Simulation summary

crystal & symmetry & theory & energy above the ground-state hull [meV atom⁻¹] & cohesive energy E_c [eV atom⁻¹] & mass per unit volume [g cm⁻³] & ΔH_f (incl. SOC) [eV atom⁻¹] \\
\hline
BiGd3O7 & P-1, no. 2 & DFT (r2SCAN) & 0.0 & 6.03 & 8.34 & -2.871 \\